Relaxed structures from a DFT study of OOH adsorbed on Rh(111) precovered with 9.9 CO per nm²

They can include metastable forms and reference structures, such as a clean host or a free molecule. Learned potentials proposed many of the starting structures, and made any amorphous part.

A slab (C10HO12Rh64), relaxed in rev-vdW-DF2 with the first 32 atoms held:
87
Lattice="10.7803 0 0 -5.3901 9.336 0 0 0 22.5" pbc="T T F"
Rh 0 1.556 6
Rh 2.695 1.556 6
Rh 5.39 1.556 6
Rh 8.085 1.556 6
Rh -1.347 3.89 6
Rh 1.347 3.89 6
Rh 4.043 3.89 6
Rh 6.738 3.89 6
Rh -2.695 6.224 6
Rh 0 6.224 6
Rh 2.695 6.224 6
Rh 5.39 6.224 6
Rh -4.043 8.558 6
Rh -1.348 8.558 6
Rh 1.348 8.558 6
Rh 4.043 8.558 6
Rh 1.347 0.778 8.2
Rh 4.043 0.778 8.2
Rh 6.738 0.778 8.2
Rh 9.433 0.778 8.2
Rh 0 3.112 8.2
Rh 2.695 3.112 8.2
Rh 5.39 3.112 8.2
Rh 8.085 3.112 8.2
Rh -1.347 5.446 8.2
Rh 1.347 5.446 8.2
Rh 4.043 5.446 8.2
Rh 6.738 5.446 8.2
Rh -2.695 7.78 8.2
Rh 0 7.78 8.2
Rh 2.695 7.78 8.2
Rh 5.39 7.78 8.2
Rh 10.767 0.003 10.322
Rh 2.691 0.005 10.39
Rh 5.381 0.001 10.368
Rh 8.078 0 10.386
Rh 1.351 2.329 10.391
Rh 4.024 2.329 10.388
Rh 6.741 2.333 10.37
Rh 9.428 2.34 10.384
Rh -0.006 4.675 10.375
Rh 2.684 4.677 10.359
Rh 5.388 4.673 10.37
Rh 8.074 4.675 10.366
Rh -4.043 7.002 10.382
Rh -1.344 6.997 10.374
Rh 1.339 7.002 10.38
Rh 4.04 7.002 10.384
Rh 0.001 1.551 12.605
Rh 2.7 1.57 12.604
Rh 5.399 1.562 12.638
Rh 1.342 3.887 12.628
Rh 4.051 3.891 12.627
Rh 6.736 3.886 12.623
Rh -2.694 6.23 12.637
Rh 2.698 6.229 12.65
Rh -4.053 8.554 12.612
Rh -1.351 8.551 12.64
Rh 1.359 8.553 12.641
Rh 4.046 8.554 12.618
Rh 8.08 1.556 12.671
Rh -1.339 3.881 12.652
Rh -0.002 6.225 12.663
Rh 5.394 6.216 12.675
O -0.001 0.007 13.885
C 5.325 0.031 14.082
C 5.291 3.062 14.101
C 0.002 3.16 14.076
C 2.684 4.64 14.061
C 8.076 4.662 14.064
C 2.621 7.74 14.095
C -2.66 7.827 14.094
O 2.672 1.422 14.532
C 8.103 1.535 14.526
C -0.026 6.226 14.52
C 5.379 6.264 14.53
H 2.2 2.147 14.989
O 2.684 4.614 15.242
O 8.052 4.659 15.243
O 5.361 0.017 15.256
O 0.036 3.068 15.251
O 5.331 3.096 15.273
O -2.736 7.827 15.263
O 2.684 7.784 15.268
O 8.126 1.518 15.671
O -0.035 6.222 15.665
O 5.369 6.297 15.675

A slab (C10HO12Rh64), relaxed in rev-vdW-DF2 with the first 32 atoms held:
87
Lattice="10.7803 0 0 -5.3901 9.336 0 0 0 22.5" pbc="T T F"
Rh 0 1.556 6
Rh 2.695 1.556 6
Rh 5.39 1.556 6
Rh 8.085 1.556 6
Rh -1.347 3.89 6
Rh 1.347 3.89 6
Rh 4.043 3.89 6
Rh 6.738 3.89 6
Rh -2.695 6.224 6
Rh 0 6.224 6
Rh 2.695 6.224 6
Rh 5.39 6.224 6
Rh -4.043 8.558 6
Rh -1.348 8.558 6
Rh 1.348 8.558 6
Rh 4.043 8.558 6
Rh 1.347 0.778 8.2
Rh 4.043 0.778 8.2
Rh 6.738 0.778 8.2
Rh 9.433 0.778 8.2
Rh 0 3.112 8.2
Rh 2.695 3.112 8.2
Rh 5.39 3.112 8.2
Rh 8.085 3.112 8.2
Rh -1.347 5.446 8.2
Rh 1.347 5.446 8.2
Rh 4.043 5.446 8.2
Rh 6.738 5.446 8.2
Rh -2.695 7.78 8.2
Rh 0 7.78 8.2
Rh 2.695 7.78 8.2
Rh 5.39 7.78 8.2
Rh 10.768 0.003 10.323
Rh 2.693 0 10.388
Rh 5.383 0.001 10.367
Rh 8.08 0 10.385
Rh -1.349 2.34 10.383
Rh 1.361 2.324 10.399
Rh 4.029 2.329 10.383
Rh 6.743 2.334 10.37
Rh -0.005 4.674 10.374
Rh 2.685 4.678 10.359
Rh 5.389 4.674 10.37
Rh 8.078 4.675 10.366
Rh -4.043 7.002 10.381
Rh -1.344 6.996 10.374
Rh 1.34 7.002 10.38
Rh 4.041 7.002 10.384
Rh -0.001 1.556 12.61
Rh 2.696 1.579 12.603
Rh 5.397 1.56 12.63
Rh -1.341 3.884 12.647
Rh 1.339 3.888 12.627
Rh 4.051 3.89 12.621
Rh 6.732 3.884 12.636
Rh -2.693 6.23 12.633
Rh -4.049 8.554 12.616
Rh -1.348 8.552 12.642
Rh 1.36 8.554 12.642
Rh 4.048 8.556 12.613
Rh 8.081 1.556 12.672
Rh -0.004 6.226 12.664
Rh 2.699 6.229 12.655
Rh 5.396 6.219 12.671
O 0.001 0.003 13.882
C 5.336 0.035 14.081
C 0.026 3.148 14.086
C 5.35 3.096 14.09
C 2.696 4.645 14.053
C 8.08 4.663 14.066
C 2.617 7.731 14.097
C -2.659 7.851 14.095
O 2.628 1.427 14.528
C 8.12 1.531 14.527
C -0.023 6.225 14.52
C 5.386 6.277 14.526
H 2.685 2.283 15.003
O 2.701 4.59 15.235
O 8.069 4.669 15.245
O 5.37 0.028 15.255
O 0.028 3.078 15.259
O 5.35 3.103 15.265
O -2.731 7.84 15.264
O 2.682 7.782 15.27
O 8.155 1.512 15.672
O -0.028 6.221 15.666
O 5.38 6.318 15.67

A slab (C10HO12Rh64), relaxed in rev-vdW-DF2 with the first 32 atoms held:
87
Lattice="10.7803 0 0 -5.3901 9.336 0 0 0 22.5" pbc="T T F"
Rh 0 1.556 6
Rh 2.695 1.556 6
Rh 5.39 1.556 6
Rh 8.085 1.556 6
Rh -1.347 3.89 6
Rh 1.347 3.89 6
Rh 4.043 3.89 6
Rh 6.738 3.89 6
Rh -2.695 6.224 6
Rh 0 6.224 6
Rh 2.695 6.224 6
Rh 5.39 6.224 6
Rh -4.043 8.558 6
Rh -1.348 8.558 6
Rh 1.348 8.558 6
Rh 4.043 8.558 6
Rh 1.347 0.778 8.2
Rh 4.043 0.778 8.2
Rh 6.738 0.778 8.2
Rh 9.433 0.778 8.2
Rh 0 3.112 8.2
Rh 2.695 3.112 8.2
Rh 5.39 3.112 8.2
Rh 8.085 3.112 8.2
Rh -1.347 5.446 8.2
Rh 1.347 5.446 8.2
Rh 4.043 5.446 8.2
Rh 6.738 5.446 8.2
Rh -2.695 7.78 8.2
Rh 0 7.78 8.2
Rh 2.695 7.78 8.2
Rh 5.39 7.78 8.2
Rh 2.692 0.016 10.391
Rh 5.383 0.005 10.365
Rh 8.078 0.003 10.381
Rh 10.769 0.01 10.375
Rh 1.36 2.328 10.361
Rh 4.026 2.328 10.392
Rh 6.737 2.332 10.374
Rh 9.419 2.333 10.358
Rh -0.006 4.681 10.357
Rh 2.682 4.674 10.375
Rh 5.389 4.671 10.375
Rh 8.082 4.671 10.381
Rh -1.345 7.005 10.374
Rh 1.341 7.007 10.381
Rh 4.048 7 10.374
Rh 6.734 7.002 10.375
Rh -0.002 1.555 12.611
Rh 2.695 1.558 12.604
Rh 5.397 1.565 12.641
Rh -1.329 3.88 12.62
Rh 1.349 3.895 12.611
Rh 4.051 3.894 12.633
Rh 6.743 3.885 12.626
Rh -2.687 6.224 12.625
Rh 2.699 6.233 12.645
Rh -4.04 8.551 12.633
Rh -1.35 8.55 12.642
Rh 1.354 8.555 12.632
Rh 4.038 8.552 12.645
Rh 8.08 1.556 12.662
Rh -0.002 6.23 12.661
Rh 5.396 6.222 12.663
O 0.018 3.103 13.903
C 8.024 4.705 14.05
C 5.329 0.038 14.079
C 5.279 3.057 14.108
C 2.72 4.665 14.058
C 2.681 7.791 14.097
C -2.701 7.912 14.109
C -5.372 9.321 14.059
O 2.681 1.569 14.536
C 8.121 1.602 14.517
C -0.021 6.175 14.517
C 5.383 6.231 14.52
H 1.894 2.019 14.91
O 0.016 0.056 15.235
O 2.658 4.631 15.234
O 8.079 4.675 15.226
O 5.37 0.015 15.252
O 5.33 3.089 15.279
O -2.704 7.849 15.279
O 2.669 7.798 15.274
O 8.155 1.63 15.661
O -0.027 6.134 15.661
O 5.376 6.236 15.666

A slab (C10HO12Rh64), relaxed in rev-vdW-DF2 with the first 32 atoms held:
87
Lattice="10.7803 0 0 -5.3901 9.336 0 0 0 22.5" pbc="T T F"
Rh 0 1.556 6
Rh 2.695 1.556 6
Rh 5.39 1.556 6
Rh 8.085 1.556 6
Rh -1.347 3.89 6
Rh 1.347 3.89 6
Rh 4.043 3.89 6
Rh 6.738 3.89 6
Rh -2.695 6.224 6
Rh 0 6.224 6
Rh 2.695 6.224 6
Rh 5.39 6.224 6
Rh -4.043 8.558 6
Rh -1.348 8.558 6
Rh 1.348 8.558 6
Rh 4.043 8.558 6
Rh 1.347 0.778 8.2
Rh 4.043 0.778 8.2
Rh 6.738 0.778 8.2
Rh 9.433 0.778 8.2
Rh 0 3.112 8.2
Rh 2.695 3.112 8.2
Rh 5.39 3.112 8.2
Rh 8.085 3.112 8.2
Rh -1.347 5.446 8.2
Rh 1.347 5.446 8.2
Rh 4.043 5.446 8.2
Rh 6.738 5.446 8.2
Rh -2.695 7.78 8.2
Rh 0 7.78 8.2
Rh 2.695 7.78 8.2
Rh 5.39 7.78 8.2
Rh -0.011 4.668 10.348
Rh 2.687 0.009 10.354
Rh 5.391 0.006 10.383
Rh 8.082 0.002 10.353
Rh 10.777 0.002 10.376
Rh 1.345 2.338 10.383
Rh 4.05 2.33 10.373
Rh 6.728 2.328 10.38
Rh 9.428 2.328 10.367
Rh 2.681 4.667 10.388
Rh 5.376 4.675 10.352
Rh 8.08 4.672 10.365
Rh -4.035 7.001 10.372
Rh -1.341 7.001 10.397
Rh 1.339 7.002 10.4
Rh 4.039 7.007 10.37
Rh -1.381 3.869 12.543
Rh 2.689 1.566 12.578
Rh 8.084 1.556 12.637
Rh 1.361 3.901 12.576
Rh 4.041 3.897 12.584
Rh 6.739 3.891 12.633
Rh 5.399 6.243 12.631
Rh -1.339 8.549 12.649
Rh -4.046 8.555 12.635
Rh 1.347 8.558 12.642
Rh 4.046 8.565 12.635
Rh 0.016 1.591 12.655
Rh 5.352 1.581 12.673
Rh -2.672 6.207 12.669
Rh 0.007 6.184 12.663
Rh 2.698 6.203 12.656
C 2.685 0.009 14.025
C 8.067 3.108 14.048
C 5.396 4.686 14.023
C 8.079 0.03 14.07
C 5.416 7.804 14.089
C 0.004 7.966 14.073
C 0.026 1.615 14.515
C 5.294 1.653 14.524
O 1.126 4.098 14.528
C -2.655 6.218 14.518
C 2.766 6.255 14.5
O 0.089 5.126 14.715
O 8.087 0.032 15.25
O 2.685 0.122 15.202
O 8.165 3.172 15.222
O 5.314 4.647 15.202
O 5.411 7.799 15.267
O 0.014 7.85 15.253
H 0.478 5.719 15.407
O 2.781 6.311 15.649
O 0.021 1.585 15.661
O 5.281 1.682 15.67
O -2.644 6.239 15.666

A slab (C10HO12Rh64), relaxed in rev-vdW-DF2 with the first 32 atoms held:
87
Lattice="10.7803 0 0 -5.3901 9.336 0 0 0 22.5" pbc="T T F"
Rh 0 1.556 6
Rh 2.695 1.556 6
Rh 5.39 1.556 6
Rh 8.085 1.556 6
Rh -1.347 3.89 6
Rh 1.347 3.89 6
Rh 4.043 3.89 6
Rh 6.738 3.89 6
Rh -2.695 6.224 6
Rh 0 6.224 6
Rh 2.695 6.224 6
Rh 5.39 6.224 6
Rh -4.043 8.558 6
Rh -1.348 8.558 6
Rh 1.348 8.558 6
Rh 4.043 8.558 6
Rh 1.347 0.778 8.2
Rh 4.043 0.778 8.2
Rh 6.738 0.778 8.2
Rh 9.433 0.778 8.2
Rh 0 3.112 8.2
Rh 2.695 3.112 8.2
Rh 5.39 3.112 8.2
Rh 8.085 3.112 8.2
Rh -1.347 5.446 8.2
Rh 1.347 5.446 8.2
Rh 4.043 5.446 8.2
Rh 6.738 5.446 8.2
Rh -2.695 7.78 8.2
Rh 0 7.78 8.2
Rh 2.695 7.78 8.2
Rh 5.39 7.78 8.2
Rh 2.688 0.013 10.361
Rh 8.084 0.005 10.376
Rh 1.344 2.337 10.38
Rh 4.033 2.339 10.365
Rh 6.747 2.329 10.359
Rh 9.428 2.332 10.376
Rh -2.703 4.692 10.384
Rh -0.002 4.675 10.376
Rh 2.687 4.673 10.361
Rh 5.381 4.674 10.365
Rh -1.343 6.999 10.362
Rh 1.341 7 10.376
Rh 4.039 7.003 10.38
Rh 6.723 7.001 10.361
Rh -5.381 9.331 10.385
Rh -0.025 9.331 10.383
Rh 5.396 1.585 12.582
Rh -1.336 3.879 12.641
Rh 1.338 3.887 12.637
Rh 4.047 3.887 12.577
Rh 6.715 3.87 12.582
Rh -2.702 6.201 12.614
Rh 2.693 6.234 12.638
Rh -4.062 8.569 12.578
Rh -1.331 8.575 12.614
Rh 1.363 8.553 12.641
Rh -0.001 1.567 12.655
Rh 2.726 1.571 12.656
Rh 8.056 1.573 12.66
Rh -0.008 6.229 12.658
Rh 5.393 6.19 12.656
Rh 4.033 8.553 12.655
C 5.435 0.041 14.006
C 10.762 0.01 14.024
C 8.073 4.609 14.006
C 2.674 4.68 14.027
O -2.722 7.795 14.041
C -0.01 3.095 14.101
C 2.704 7.797 14.101
C 2.785 1.609 14.505
C 8.009 1.6 14.514
C 5.389 6.118 14.505
C -0.046 6.251 14.514
O 5.37 0.095 15.186
O 2.767 4.626 15.204
O 7.993 4.638 15.186
O -5.253 9.257 15.204
O -0.004 3.111 15.279
O 2.694 7.784 15.279
O -2.734 7.801 15.508
O 2.802 1.624 15.653
O 8.003 1.604 15.661
O 5.384 6.096 15.653
O -0.058 6.258 15.66
H -3.578 8.292 15.687
